First-principles data

Calculations on the (101) surface of W₃RuIr₂ in P4/mmm, #123 (10.7-Å-thick slab) with r²SCAN yield an average DOS within approximately ±0.2 eV of the Fermi level of 0.804 states/eV per atom. With GGA-PBEsol, we obtain for the (101̄0) surface of Ti₃Rh₄Au in R3̄m, #166 (5.0-Å-thick slab) an average DOS within approximately ±0.2 eV of the Fermi level of 0.627 states/eV per atom. Calculations on the (110) surface of B2 LuCd (15.3-Å-thick slab) with GGA-PBEsol yield an average DOS within approximately ±0.2 eV of the Fermi level of 0.986 states/eV per atom. Calculations on a (101) slab of MgTi₂Ir₂ (~11 Å thick, indexed on the ordered crystal's axes, outermost Ir replaced by Ru) with GGA-PBEsol yield an average DOS within approximately ±0.2 eV of the Fermi level of 0.714 states/eV per atom. Calculations on YAuBi₂ in P4/nmm, #129 with mTASK yield an average DOS within approximately ±0.2 eV of the Fermi level of 0.353 states/eV per atom. Calculations on a (0001) slab of Mg₂CuAl (~13 Å thick, indexed on the ordered crystal's axes, outermost Mg replaced by Ca) with HSE yield an average DOS within approximately ±0.2 eV of the Fermi level of 0.441 states/eV per atom. Calculations on ZrPdAg in I4mm, #107 with DFT-LDA yield an average DOS within approximately ±0.2 eV of the Fermi level of 0.495 states/eV per atom and a Fermi velocity averaged over the Fermi surface of 4.370 10⁵ m/s. With HISS, we obtain for the (100) surface of MnPdNiGa in I4̄m2, #119 (7.6-Å-thick slab) an average DOS within approximately ±0.2 eV of the Fermi level of 0.316 states/eV per atom, a spin polarisation near the Fermi level of -23.38 % and a maximum site-projected spin moment of 4.610 μB.